First-principles data

Crystal  Space group  Case  Method  Remark  Result
GaB5P6  P1  Hg replacing B (site 3 of 5), substituted fraction x = 1/10  PBEsol  doubtful: it relaxed to a cell whose proportions differ from the given one's by over 8%  D(E) averaged from about 0.4 eV below to about 0.4 eV above E_F 0.074 states/eV per atom
(10-10)-oriented FeV3Hf2 surface  P63/mmc  8.9-Å-thick slab  PBEsol  -  work function Φ 3.76 eV